A (11$\bar{2}$0) slab of Sc$_4$C$_2$SbTe [P$\bar{6}$m2, #187] (6.9 Å film) was studied in TM (remark: doubtful: it includes the strain energy of another functional's geometry), where its γ$_{surf}$ equals 1.41 J m-2.

Within PBEsol, a (100) slab of Y$_2$Ni$_2$Ga [Immm, #71] (6.2 Å film) is found to have a γ$_{surf}$ of 1.51 J m-2.

The (11-20) surface of MgPb2Sn2S5 [R3m] (6.0 Å film) was studied in PBEsol, where its γ$_{surf}$ equals 0.53 J m-2.

Within PET-OMat-S (machine-learned potential), a (001) slab of VPd [P4/nmm, #129] (11.9 Å film) is found to have a γ$_{surf}$ of 1.39 J m-2.

The (001) surface of Ca2ScO3 [Immm] (19.7 Å film) was studied in MS0 (remark: doubtful: it includes the strain energy of another functional's geometry), where its γ$_{surf}$ equals 0.61 J m-2.

A (100) slab of Hf$_6$CN$_5$ [C2/m, #12] (20.3 Å film) was studied in PBEsol, where its γ$_{surf}$ equals 1.55 J m-2.

Within PBEsol, the (110) surface of BaSr3Pd [Cmc21] (7.4 Å film) is found to have a γ$_{surf}$ of 0.53 J m-2.

A (110) slab of WPd$_4$Au [Pmmm, #47] (9.1 Å film) was studied in r²SCAN+D3(BJ)-ATM+SOC (remark: doubtful: it includes the strain energy of another functional's geometry), where its γ$_{surf}$ equals 1.86 J m-2.

Within HISS, a (110) slab of Al$_2$CS [I$\bar{4}$2d, #122] (5.3 Å film) (remark: doubtful: it includes the strain energy of another functional's geometry) is found to have a γ$_{surf}$ of 1.73 J m-2.

Within PBEsol, the (100) surface of MgSO4 [I-4] (13.1 Å film) is found to have a γ$_{surf}$ of 0.42 J m-2.

The (001) surface of CdTe [Pnma] (15.3 Å film) was studied in r2SCAN, where its γ$_{surf}$ equals 0.16 J m-2.

A (100) slab of Ir$_2$Co$_4$Pt [Imm2, #44] (5.2 Å film) was studied in PET-OMat-S (machine-learned potential), where its γ$_{surf}$ equals 2.39 J m-2.

A (010) slab of Ca$_2$NiCuSn$_4$ [Amm2, #38] (10.9 Å film) was studied in PBEsol, where its γ$_{surf}$ equals 0.78 J m-2.

Within SevenNet-l3i5 (machine-learned potential), a (001) slab of NdCoGe$_2$ [Cmcm, #63] (4.1 Å film) is found to have a γ$_{surf}$ of 1.03 J m-2.

Within vdW-DF-C09, a (110) slab of SrCaSi [F$\bar{4}$3m, #216] (10.4 Å film) (remark: doubtful: it includes the strain energy of another functional's geometry) is found to have a γ$_{surf}$ of 0.85 J m-2.

The (110) surface of Sr2In3Bi2 [C2/m] (9.5 Å film) was studied in PBEsol, where its γ$_{surf}$ equals 0.44 J m-2.

Within r2SCAN, the (10-10) surface of Sc3Ru2Ir [P-3m1] (7.8 Å film) is found to have a γ$_{surf}$ of 2.30 J m-2.

Within HSE03, the (100) surface of V3PtN [C2/m] (13.2 Å film) (remark: doubtful: it includes the strain energy of another functional's geometry) is found to have a γ$_{surf}$ of 2.69 J m-2.

Within PBEsol, a (100) slab of RhSbO$_4$ [I4$_1$md, #109] (9.8 Å film) is found to have a γ$_{surf}$ of 1.13 J m-2.

Within r²SCAN+rVV10, a (010) slab of Ni$_2$AuAgSn$_4$ [C2/m, #12] (4.1 Å film) is found to have a γ$_{surf}$ of 1.06 J m-2.

Within LDA, a (0001) slab of C40 NbSi$_2$ (13.1 Å film) (remark: doubtful: it includes the strain energy of another functional's geometry) is found to have a γ$_{surf}$ of 2.61 J m-2.

A (001) slab of IrPd$_8$ [I4/mmm, #139] (7.7 Å film) was studied in vdW-DF2 (remark: doubtful: it includes the strain energy of another functional's geometry), where its γ$_{surf}$ equals 1.13 J m-2.

A (110) slab of Sc$_3$Ru$_2$Ga [P4/mmm, #123] (9.1 Å film) was studied in r2SCAN, where its γ$_{surf}$ equals 1.86 J m-2.

The (110) surface of TaWCr2 [Fm-3m] (6.4 Å film) was studied in HSE03+SOC (remark: doubtful: it includes the strain energy of another functional's geometry), where its γ$_{surf}$ equals 3.57 J m-2.